DFT results

vdW-DF-cx gives Hg2TeS (space group R-3m, no. 166) (in the unit cell of Pb2TeS) a N(EF) of 0.694 states/eV per atom.
PBE gives HfZrCSe (space group R3m, no. 160) (+1.2% (0001) biaxial strain) (remark: doubtful: the smearing may have much effect on the result) a N(EF) of 0.242 states/eV per atom.
PBE gives Hf3NbC4 (space group Pm-3m, no. 221) (under an applied pressure of 8 GPa) (remark: doubtful) a N(EF) of 0.193 states/eV per atom.
LDA gives IrCuAl (space group P3m1, no. 156) (in the unit cell of CoCuAl) a N(EF) of 0.445 states/eV per atom and a mean Fermi speed of 5.806 10⁵ m/s.
PBE gives Be2Pb2As3P (space group R3m, no. 160) a N(EF) of 0.118 states/eV per atom.
LDA predicts that an ultrathin sheet of SbGaSe2Te (in-plane εxx = εyy = -0.5%) has a N(EF) of 0.138 states/eV per atom, a strain energy of 0.501 meV atom⁻¹ and a mean in-plane 2D stress (positive = tensile) of -0.536 N/m.
PBE gives cupric oxide (space group Fm-3m, no. 225) a N(EF) of 0.757 states/eV per atom and a mean Fermi speed of 4.547 10⁵ m/s.
PW91 gives Nb2SeC (space group Imm2, no. 44) a N(EF) of 0.223 states/eV per atom and a mean Fermi speed of 3.659 10⁵ m/s.